{"formula": "rhombohedral CdHgSeTe", "sg": "R3m", "xc": "MACE-MPA-0 (machine-learned potential)", "remark": "without LO-TO splitting", "highest optical phonon frequency at Γ [cm^-1]": 141}
{"formula": "rhombohedral Ag3BiS3", "sg": "R3c", "xc": "DFT (r2SCAN)", "atomic volume [Å^3/atom]": 22.8}
{"formula": "Sb2S3", "case": "sheet", "xc": "TPSS", "ionisation energy [eV]": 5.38}
{"formula": "BiInSb4Te9", "case": "sheet, +0.8% in-plane biaxial strain", "xc": "DFT-PBE", "remark": "doubtful", "CBM depth below vacuum [eV]": 4.33}
{"formula": "pyrochlore Bi2Ru2O7", "case": "biaxial ε∥ = -1.5%, (110) plane", "xc": "MACE-MPA-0+D3(BJ) (machine-learned potential)", "strain energy Es [meV atom⁻¹]": 4.651, "mean in-plane normal stress in the tension-positive convention [GPa]": -3.957}
{"formula": "WMoS4", "case": "sheet", "xc": "MS2", "ionisation energy [eV]": 6.00}
{"formula": "tetragonal NiCu2", "sg": "I4/mmm", "case": "biaxial ε∥ = +1.6%, (001) plane", "xc": "MEAM (force field)", "atomic volume [Å^3/atom]": 11.6}
{"formula": "zinc-blende MgTe", "xc": "PBE+D3(BJ)", "me* [mₑ]": 0.16}
{"formula": "monoclinic WMo3O12", "sg": "Pm", "case": "+2.4% (001) biaxial strain, out-of-plane dimension fixed", "xc": "r²SCAN+rVV10", "theoretical bandgap [eV]": 2.02}
{"formula": "CdHgSe2", "sg": "P4/mmm", "xc": "DFT (r2SCAN)", "mean density of states in a window of roughly ±0.2 eV centred on EF [states/eV per atom]": 0.298, "⟨vF⟩ [10⁵ m/s]": 5.295}
{"formula": "trigonal AuAg3In4", "sg": "P3m1", "case": "ε_[0001] = +2.4%, uniaxial", "xc": "RPBE+D3", "mean density of states in a window of roughly ±0.2 eV centred on EF [states/eV per atom]": 0.305}
{"formula": "theta-Al2O3", "case": "+1.6% (001) biaxial strain, out-of-plane dimension fixed", "xc": "DFT-PBE", "me* [mₑ]": 0.36}
{"formula": "TiPtSi", "sg": "F-43m", "case": "on the lattice of TiNiSi", "xc": "DFT-PBEsol", "Poisson's ratio (Hill)": 0.386, "longitudinal acoustic velocity (polycrystalline average) [km s⁻¹]": 6.649, "transverse wave speed cT in a polycrystalline solid [km s⁻¹]": 2.868, "Debye temperature from elastic constants [K]": 400.3}
{"formula": "trigonal KErH2", "sg": "P-3m1", "xc": "DFT-PBE", "mean density of states in a window of roughly ±0.2 eV centred on EF [states/eV per atom]": 3.260, "⟨vF⟩ [10⁵ m/s]": 0.518, "spin polarization near the Fermi level [%]": -80.86, "largest single-site spin moment (m_max) [μB]": 2.383}
{"formula": "monoclinic In4Al2P3Sb3", "sg": "Cm", "case": "ε_[100] = +2.4%, uniaxial", "xc": "DFT (r2SCAN)", "strain energy Es [meV atom⁻¹]": 3.808, "tension-positive uniaxial stress [GPa]": 1.829}
{"formula": "Fe3Sb", "sg": "Pm-3m", "xc": "SevenNet-l3i5 (machine-learned potential)", "remark": "without LO-TO splitting", "highest optical phonon frequency at Γ [cm^-1]": 227}